| Crystal | Symmetry | Method | Remark | Energy per atom referenced to the R3m structure [meV atom⁻¹] |
|---|---|---|---|---|
| rock-salt SiC | Fm-3m | r2SCAN | doubtful: it includes the strain energy of another functional's geometry | 835.6 |